r²SCAN+U gives La3PuO4Cl4 (Pmm2) a computed least direct gap of 1.55 eV and a computed band gap with spin-orbit coupling of 1.42 eV.
r²SCAN+rVV10 predicts that antiperovskite Sr3GeO (Pnma) has a bulk modulus of 51 GPa.